Computed values

tetragonal SrPdAgAs2 (P4/nmm) by HSE06 -> calculated band gap 0.00 eV